Simulation summary

PBEsol at r2SCAN's lattice gives a Cl–Ga defect pair (Cl(C)–Ga(Si)) in 4H-SiC in #186 (4H polytype, charge -2, C1 symmetry) a bond length Cl-Si (the shortest at the defect) of 2.191 Å.

r2SCAN+rVV10 gives a Cl atom (in Cl5Si2; bonded to Si; one of 5 alike) of reacted Si2Cl6 (split into Cl5Si2 (on O) and Cl (on Zn)) on hydroxylated wurtzite ZnO(0001) with a bridging OH density of 5.6 × 10¹⁴ cm⁻² (coverage 0.92 per nm²) (remark: the slab has an unscreened polarization field; other products may be lower) a bond length Cl-Si of 2.04 Å and a height above the adsorbate-free surface's top heavy atom of 4.5 Å.

r2SCAN+rVV10 gives a Cl atom (in Cl3Si; bonded to Si; one of 2 alike) of reacted SiCl4 (split into Cl3Si (on Hf and O) and Cl (on Hf)) on clean m-HfO2(001) (coverage 0.95 per nm²) (remark: the surface is metastable, as it has a lower form; includes a rearrangement of the slab; other products may be lower) a bond length Cl-Si of 2.01 Å and a height above the adsorbate-free surface's top heavy atom of 3.3 Å.

r2SCAN+rVV10 predicts that a Cl atom (bonded to Si, and to Pt of the surface) of intact adsorbed SiMe3Cl on bare (111)-oriented platinum surface (coverage 0.94 per nm²) (remark: at best metastable, as a reacted form is lower) has a bond length Cl-Si of 2.14 Å, a bond length Cl-Pt (to the surface) of 2.60 Å and a height above the adsorbate-free surface's top heavy atom of 2.6 Å.

r2SCAN+rVV10 gives a surface Cl atom (bonded to Si; 1.9 Å below the adsorbate-free surface's top heavy atom) beside intact adsorbed RuO4 on Si0.5Ge0.5(100)-(2×1), with one Cl on each dimer atom (coverage 0.82 per nm²) (remark: one random arrangement of the alloy; at best metastable, as a reacted form is lower; a bond of the surface opens) a bond length Cl-Si of 2.11 Å.

r2SCAN+rVV10 gives a Cl atom (bonded to Si, and to Ti of the surface; one of 2 alike) of intact adsorbed SiCl4 on hydroxylated anatase TiO2(001), with 4.7 terminal OH per nm² (coverage 0.78 per nm²) (remark: the real surface's full reconstruction is left out) a bond length Cl-Si of 2.28 Å, a bond length Cl-Ti (to the surface) of 2.48 Å and a height above the adsorbate-free surface's top heavy atom of 0.8 Å.